First-principles data

HSE predicts that a Ba-on-Mo substitution in rhombohedral molybdenum disulfide has a distance from the Ba atom to its nearest neighbour, S (charge 0) of 2.70 Å, a displacement of the Ba atom from the lattice site (charge 0) of 1.16 Å, a distance from the Ba atom to its nearest neighbour, S (charge -1) of 2.70 Å, a displacement of the Ba atom from the lattice site (charge -1) of 1.03 Å, a distance from the Ba atom to its nearest neighbour, S (charge -2) of 2.71 Å and a displacement of the Ba atom from the lattice site (charge -2) of 0.88 Å.